First-principles data

zinc-blende GaBi (space group F-43m, no. 216), under uniaxial strain of +1.6% in the [001] direction, other dimensions fixed
functional: GGA-PBEsol
remark: doubtful: the k-mesh, or the interpolation on it, may be too coarse
density of states within about 0.2 eV of the Fermi level: 0.116 states/eV per atom

Cu1 Li1 Mn2 O4 (space group P-1, no. 2), ε_biax = -1.2% in the (001) plane
functional: GGA-PBE
volume: 11.8 Å³/atom

Nb1 O6 Ru1 Sr2 (space group I4/m, no. 87)
functional: GGA-PBEsol
net magnetic moment: 0.10 μB/atom

Hf3TiS8, sheet, +1% biaxial strain in its plane
functional: r²SCAN
energy relative to the unstrained cell: 2.362 meV/atom
mean in-plane stress, positive in tension: 0.993 N/m

O9 Pb3 Ru2 Sn1 (space group P4/mmm, no. 123)
functional: vdW-DF2
density of states within about 0.4 eV of the Fermi level: 0.354 states/eV per atom
spin polarisation near the Fermi level: -24.40 %
largest spin moment on one atom: 1.176 μB

Heusler Ni2ZnGe, under 6 GPa pressure
functional: GGA-PBEsol
lattice constant a: 5.668 Å
density: 9.314 g/cm³
mean distance to the nearest neighbour: 2.455 Å
shortest distance from Ge to its first shell of neighbours: 2.455 Å
longest distance from Ge to its first shell of neighbours: 2.455 Å
change in volume: -3.073 %

Ga1 In3 O8 Zn2 (space group R-3m, no. 166), ε_biax = +1.2% in the (0001) plane
functional: r²SCAN
calculated smallest direct gap: 1.956 eV

wurtzite ZnS (space group P63mc, no. 186), -3% strain applied along the [1-100] axis
functional: PET-OMAD-S (machine-learned potential)
energy relative to the unstrained cell: 5.171 meV/atom
uniaxial stress, positive in tension: -2.786 GPa

Bi2 Mg2 Sr1 (space group P-3m1, no. 164)
functional: GGA-PBE
elastic constant C33: 57.05 GPa
elastic constant C44: 22.90 GPa

spinel MgCr2O4
functional: CHGNet 0.3.0 (machine-learned potential)
remark: not the ground state
shear modulus (Hill average): 45.20 GPa
Young's modulus (Hill average): 121.0 GPa
elastic constant C11: 170.6 GPa
elastic constant C12: 101.8 GPa
elastic constant C44: 54.29 GPa
Poisson's ratio (Hill average): 0.338

HfVSiGe (space group Cm)
functional: GGA-PBEsol
mean distance from the V site to its 12 nearest neighbours: 2.749 Å

Pb1 Se1 Te1 Zn1 (space group P3m1, no. 156)
functional: WC
volume: 31.3 Å³/atom